formula & space group & case & theory & remark & result \\
\hline
reaction HF* + O* → OH* + F* on Ir(100) & - & - & rev-vdW-DF2 & this method missed its lab check; no saddle was found on the path; the top lies below the separated reactants or products & maximum energy along the proposed reaction path, relative to the separately adsorbed reactants -0.08 eV \\
product complex for the gas-phase protonolysis reaction InCl₂F + HCl → InCl₃ + HF & - & S = 0 & PBE0-D3(BJ)//ωB97X-D3(BJ) & not checked against measurements & H_rel (298 K, separated reactants as zero) -96.0 kJ/mol \\
hydroxylated wurtzite-phase ZnO(101̄0) carrying 3.0 terminal and 3.0 bridging OH with 3.0 co-adsorbed H₂O per nm² & - & surface O atom (bonded to H and Zn, and to Ti of the adsorbate; accepting an H bond from O; 0.1 Å above the adsorbate-free surface's top heavy atom) beside the adsorbed product of the step O-H* + TiCl4 → O-TiCl3* + HCl, 0.75 nm⁻² coverage & HSE06 ΔSCF on r²SCAN+rVV10 geometries & its lab check passed, but had no case like this; the product may have lower forms & BE(O 1s) relative to E_vac of the surface prior to adsorption (single-line experimental calibration) 536.46 eV; O 1s relative binding energy (substrate line set to zero) 1.51 eV \\
gaseous Sn(NCO)4 & - & name: tetrakis(isocyanato)tin & binary-encounter-Bethe (BEB) theory on Hartree-Fock orbitals with an ωB97M-V threshold & this method missed its lab check & maximum total electron ionization cross section σ_max 17.7 Å² \\
otherwise hydrogen-terminated diamond(110) & - & reaction C2H4(g) → C2H4* (addition to dangling bonds; one C atom bonds to the bare site) at a bare C atom, neighbouring C site occupied by H, cell area 1.07 nm² & RPBE//r²SCAN+rVV10 & r2SCAN+rVV10 missed its lab check on barriers & Ea from the adsorbed state 0.93 eV; ETS relative to separated reactants 1.06 eV; energy barrier of the reverse step 0.19 eV; overall kinetic barrier (largest cumulative energy climb between any state and a later one) 1.06 eV \\
clean AlN(112̄0) slab & - & reaction AsH3(g) → AsH2* + H* (dissociative adsorption; AsH2 goes to the Al atom and H to the N atom) at two bonded surface atoms (bare Al and bare N), periodic cell with a 1.07 nm² cross section & HSE06-D3(BJ)//r²SCAN+rVV10 & not checked against measurements & reactant adsorption energy (negative if bound) -1.07 eV; energy of reaction from isolated reactants to product -1.71 eV \\
Si(100)-(2×1), with one Br on each dimer atom & - & recoil ejection of Si from the surface, kick along the outward normal to the Si atom, which has 4 Si-Si bonds to the surface and lies 3.31 Å below the highest atom, 1.18 nm² cell at 0 K, one trajectory after a recoil of 17.93 eV & r²SCAN molecular dynamics & - & perpendicular kinetic energy E⊥ of Si at 44.91 fs 3.45 eV; perpendicular kinetic energy E⊥ of Si at 55.17 fs 3.55 eV; perpendicular kinetic energy E⊥ of Si at 65.16 fs 3.29 eV; perpendicular kinetic energy E⊥ of Si at 75.88 fs 2.74 eV; perpendicular kinetic energy E⊥ of Si at 87.8 fs 2.21 eV; perpendicular kinetic energy E⊥ of Si at 100.85 fs 1.89 eV \\
c-HfO₂ (111) slab in vacuum (Fm-3m, 5 cation layers) & - & O → NH substitution, 2 per 44 Å² on each side & LDA on r²SCAN+rVV10 geometries & not checked against measurements; the film left that phase as it relaxed, and what it became depends on the search; the bare film was held to its symmetry & reaction energy relative to the bare film per O replaced by NH, with NH₃ consumed and H₂O released (negative if favorable) 0.794 eV \\
4H-SiC & P6₃mc, #186 & Cl–H complex (Cl_{C}–Hᵢ), C k-site, spin moment 1 μB at q = +1, 0 μB at q = 0, not the ground-state structure at q = 0 but a metastable one & DD-r²SCAN & depends on the cell's size; such barriers missed their lab check, and real ones can be far lower & Eb,n (classical, CC diagram, q = +1 before capture) 0.08 eV; electron capture barrier from Marcus theory (initial charge state +1) 0.01 eV \\
beta-Ga₂O₃ & - & substitutional Be impurity at the Ga site, charge 0, spin 1/2, on the Ga site with 4 O at a mean 1.84 Å, about Cs symmetry, nucleus: O with 1 Be at 1.60 Å and 2 Ga at 1.83 to 1.94 Å, 2.69 Å from the atom with the most spin, mean of 2 alike & r²SCAN on HSE06 geometries & in a test radical the isotropic part was over 25% off the all-electron value & ¹⁷O hyperfine coupling (Axx + Ayy + Azz)/3 -5.23 MHz; ¹⁷O anisotropic hfi parameter (A∥ − a)/2 -6.84 MHz \\
B interstitial at the coincidence-site-lattice interface between B20 CoSi(001) and N-terminated TiN(111) & - & 1.15 nm² of interface per solute atom, surface cell ratio 6:15, relative rotation 0°, residual TiN strain 1.5% / -2.4% & r2SCAN & not checked against measurements; an idealized interface, with no sites tried inside the TiN; r2SCAN probably overstates its magnetism; may not be fully relaxed; the host has moments that may be an artifact; the interface was relaxed in a higher electronic state & segregation energy at the most stable site, relative to an interstitial site in bulk CoSi (negative = favourable) -3.50 eV \\
TiTaN2 & I41/amd & Ag migration by the vacancy mechanism, an ordered alloy, on N's site, paired with a vacancy of N & PBEsol on r²SCAN geometries & not checked against measurements; activation energies built on it missed their lab check & Em along [010] 2.90 eV; upper-bound activation energy for migration in three dimensions 3.05 eV; energy of the highest solute–vacancy exchange transition state above the lowest-energy solute–vacancy pair 1.92 eV \\
hexagonal GaN & - & S–vacancy complex (S_{N}–V_{Ga}), charge +1, spin 3/2, about C3v symmetry, nucleus: N with 3 Ga at 1.93 to 1.94 Å, with the most spin, mean of 3 alike & HSE06 & the ground state is unsure & site-projected net spin of p character (PAW sphere) 0.546 electrons \\
oxidative attack of HO₂⁻ on the Si-C bond of Si(OH)F₂-CH₃ (a low-k organosilicate cluster model) in aqueous solution & - & 3 extra explicit H2O, [etchant] = 1 M, multistep oxidation pathway & ωB97M-V/SMD//B3LYP-D4 & this method missed its lab check; probably too high, as this functional overestimates saddles with a long O-O bond & electronic energy of the second transition state relative to the separated reactants, C-O forms, Si-C breaks and O-O breaks 41.4 kJ/mol \\
bare NiAl(110) surface & - & ordered monolayer of the thiol C11H24S (R-SH → RS* + ½ H2, R = undecyl), 4.33 molecules/nm², 1 per cell & optB88-vdW on rev-vdW-DF2 geometries & this kind of calculation missed its lab check; such changes were mostly too negative; noisy by about 0.05 eV & ΔWF upon coating -1.20 eV \\
an adlayer of atomic N on Si/Ti-terminated Ti5Si3(0001) & - & 1.44 nm² cell & r²SCAN+rVV10//rev-vdW-DF2 & not checked against measurements; the surface itself rearranges; run without spin, with rev-vdW-DF2's change with spin added & mean energy of formation per adsorbate from N₂(g) at 8.3 per nm² -2.22 eV; mean energy of formation per adsorbate from N₂(g) at 18.8 per nm² -1.63 eV \\
decomposition of CH₃C(CH₃)N* into CH₃C(CH₂)N* and H* over Ni/Si-terminated NiSi(010) (lattice constants ordered b < a < c) & - & - & rev-vdW-DF2 & - & carbon-hydrogen distance in the activated complex (bond being broken) 1.58 Å; rigid-slab imaginary frequency at the first-order saddle point, given as a positive number 1024 cm⁻¹; transition-state net Bader charge of the adsorbate -1.46 e; ZPE(TS) − ZPE(reactant state) -0.17 eV \\
β-Si3N4 & P63/m & C on Si's site next to Ge on Si's site, charge -1, spin 1/2, about C1 symmetry, nucleus: N with 1 C at 1.44 Å and 2 Si at 1.75 to 1.76 Å, 1.44 Å from the atom with the most spin & r²SCAN on HSE06 geometries & in a test radical the isotropic part was over 25% off the all-electron value & ¹⁴N Fermi contact hyperfine constant -1.04 MHz; ¹⁴N anisotropic hyperfine constant b (A∥ = a + 2b) 2.64 MHz \\
HfZrO4 & Pc & Si on Hf's site next to a vacancy of O, polar orthorhombic phase, Hf and Zr in alternate (001) planes, charge -2, at a 3-fold site of O, C1 symmetry & HSE06 at r²SCAN's lattice & - & mean Si–O distance (defect Si to 2 O neighbours) 1.730 Å \\
AuAl₂ & Fm3̄m, #225 & vacancy-mediated migration of Cu, substituting for Al, as a complex with a vacant Al site & RPBE on r²SCAN geometries & not checked against measurements; an upper bound; activation energies built on it missed their lab check & migration barrier in all three dimensions 0.88 eV; energy of the highest solute–vacancy exchange transition state above the lowest-energy solute–vacancy pair 0.54 eV \\
bimolecular gas-phase exchange WH₃F₃ + SiH₄ → WH₄F₂ + SiH₃F & - & - & CCSD(T)//ωB97X-D3(BJ) & not checked against measurements & molar reaction enthalpy ΔrH at T = 298 K -4.3 kJ/mol \\
MoC & P-6m2 & In on C's site & r2SCAN & - & Bader charge on In 0.06 e; In magnetic moment 0 μB; V_rel 18.1 Å³; shortest In-Mo interatomic distance 2.42 Å; shortest In-C interatomic distance 2.82 Å \\
aqueous hydrolysis of the silicon model compound SiF₃-Si(OH)₃ at the Si-Si bond & - & associative pathway in pure water, 3 extra explicit H2O & B3LYP-D4/C-PCM & this method missed its lab check & ΔG at 25 °C from the lower to the upper of the two points defining the ωB97M-V barrier 94.6 kJ/mol \\
InGaZnO₄ & P2/m, #10 & substitutional Re impurity at the Ga site, Ga and Zn ordered in rows, charge +1, spin 3/2, about C1 symmetry, nucleus: Zn with 4 O at 1.95 to 1.98 Å, 3.52 Å from the atom with the most spin & HSE06 & the isotropic part lacks core polarization & smallest-magnitude principal value of the ⁶⁷Zn hyperfine tensor 8.50 MHz; intermediate-magnitude principal value of the ⁶⁷Zn hyperfine tensor 8.56 MHz; zinc-67 hyperfine interaction along the principal axis of strongest coupling 10.0 MHz \\